DFT results

low-density a-InGaZnO<sub>4</sub> (ρ = 4.75 g/cm³), Ga atom (bonded to 4 O; 3.39 Å from the defect) at an O vacancy (charge 0; the missing O was bonded to 1 In, 1 Ga and 1 Zn; nearest metals Ga at 1.5 Å, In at 1.9 Å, Zn at 2.2 Å, Ga at 3.3 Å and Ga at 3.4 Å) | r2SCAN (remark: not checked against measurements; a learned potential made the glass; with the core hole its sign may differ) | initial-state Ga 1s binding-energy shift (relative to its element's mean in the defect-free film): 0.21 eV | initial-state Ga 1s binding-energy shift (relative to the same atom without the defect): 0.23 eV
amorphous Ga-Zn oxide (Ga:Zn = 5:1), Ga atom (neighbours O at 1.82, 1.85 and 1.87 Å; H at 1.55 Å; nearest metal Ga at 3.10 Å; 1.55 Å from the defect) at an O vacancy holding two H (charge 0; as two H on metals; the missing O was bonded to 2 Ga and 2 Zn; nearest metals Zn at 1.8 Å, Ga at 2.0 Å, Ga at 2.1 Å, Zn at 2.3 Å and Ga at 3.3 Å) | r2SCAN (remark: not checked against measurements; a learned potential made the glass; with the core hole its sign may differ) | initial-state Ga 1s binding-energy shift (relative to its element's mean in the defect-free film): -0.08 eV | initial-state Ga 1s binding-energy shift (relative to the same atom without the defect): -0.27 eV
amorphous Ga<sub>2</sub>O<sub>3</sub> (a-Ga<sub>2</sub>O<sub>3</sub>), Ga atom (bonded to 4 O; 3.82 Å from the defect) at an O vacancy (charge 0; the missing O was bonded to 4 Ga; nearest metals Ga at 1.4 Å, Ga at 2.0 Å, Ga at 2.1 Å, Ga at 2.2 Å and Ga at 3.4 Å) | r2SCAN (remark: not checked against measurements; a learned potential made the glass; with the core hole its sign may differ) | initial-state Ga 1s binding-energy shift (relative to its element's mean in the defect-free film): -0.41 eV | initial-state Ga 1s binding-energy shift (relative to the same atom without the defect): -0.13 eV
non-crystalline In–Ga–Zn oxide with [In]:[Ga]:[Zn] = 1:3:2, Ga atom (bonded to 3 O and 1 H; to 4 O without the defect; 1.72 Å from the defect) at an O vacancy holding one H (charge +1; as H on metal; the missing O was bonded to 2 Ga and 1 Zn; nearest metals Ga at 2.0 Å, Ga at 2.0 Å, Zn at 2.9 Å, Ga at 3.2 Å and Ga at 3.3 Å) | r2SCAN (remark: not checked against measurements; a learned potential made the glass; without the cell's charged background, about 0.2 eV higher per unit of positive charge; with the core hole its sign may differ) | initial-state Ga 1s binding-energy shift (relative to its element's mean in the defect-free film): 0.61 eV | initial-state Ga 1s binding-energy shift (relative to the same atom without the defect): 0.80 eV